Computed values

## ordered Ga0.25Al0.75Sb [P-43m]
HSE06 results
calculated lowest direct bandgap: 1.323 eV